DFT-PBEsol predicts that a (0001)-oriented Ag3InGa3 surface (P63/mmc, No. 194) (4.7 Å film) has a vacuum work function of 4.4 eV.
DFT-HSE06 predicts that Ti substituting for Ta (site 1 of 2) in TaRh (Pmma) (1 in 12) has a substitution energy E_sub of -0.4 eV.
r2SCAN+D3(BJ)-ATM+SOC predicts that Ag2CuSnS4 (I-4, No. 82) has a N(E) within ~0.4 eV of E_F of 0.566 states/eV per atom.
DFT-HSE06 predicts that the (11-20) surface of Zr2C (R-3m) (8.3 Å film) has a calculated E_gap of 0.0 eV.
r2SCAN+rVV10 predicts that a neutral O monovacancy (V_O) in Sc3ZnO (Pm-3m, No. 221) (40-atom cell) has a N(E) within ~0.4 eV of E_F of 0.513 states/eV per atom.
DFT-HSE06 gives CsK3NiO4 (Cm, No. 8) a magnetic moment of 0.2 μB/atom.
MVS predicts that Nb2S (P4/nmm) has a calculated E_gap of 0.0 eV.
DFT-r2SCAN gives a (001)-oriented HfNbSn surface (I4/mmm, No. 139) (15.2 Å film) an average distance from each atom to its closest neighbor of 2.874 Å, a film thickness (nucleus to nucleus) of 12.16 Å and a minimum nearest-neighbour distance of 2.866 Å.
DFT-PBEsol predicts that SrCu4Ga4 (I4/m) has a minimum optical phonon frequency ω_min at the Γ point (imaginary modes negative) of 29.99 cm⁻¹.
DFT-PBEsol predicts that a (010)-oriented ZrNi5B2 surface (Immm, No. 71) (15.2 Å film) has a γ_surf of 2.7 J/m2.
DFT-r2SCAN predicts that Sr5Ga2 (C2/c, No. 15) has a minimum nearest-neighbour distance of 3.246 Å.
DFT-r2SCAN predicts that Ca5Pd2 (C2/c, No. 15) has a heat of formation of -0.5 eV per atom.
SCAN+rVV10 gives Cu4Zn4Al (I4/mmm, No. 139) a N(E) within ~0.4 eV of E_F of 0.233 states/eV per atom.
GFN1-xTB (tight binding) gives TaW3SSe7 (P3m1, No. 156) a N(E) within ~0.4 eV of E_F of 0.338 states/eV per atom.
PBEsol+DMFT predicts that Au substituting for Mn in MnN (I4/mmm) (1 in 16) has a largest long-lived d-shell local moment in the paramagnetic state of 3.566 μB and a largest instantaneous d-shell magnetic moment of 3.765 μB.
optB88-vdW gives a (100)-oriented TiNb4 surface (C2/m, No. 12) (20.2 Å film) a N(E) within ~0.2 eV of E_F of 1.489 states/eV per atom.